* amorphous As2Se3, reaction As-Se + H2 → As-H + H-Se of one molecule with one As-Se bond, at one 2.42 Å bond picked as typical, with the attacked As bonded to 3 Se, and the leaving Se to 2 As at an angle of 91° to the bond, in the product: r2SCAN+rVV10 (remark: a learned potential made the glass; the attacked bond doesn't fully break) separation between the As under attack and the departing Se 2.50 Å, As–H distance (attacked atom to the molecule's attacking atom) 1.56 Å, distance between the attacking H of the molecule and the transferred H 3.91 Å, distance between the leaving-group selenium and the transferring hydrogen 1.50 Å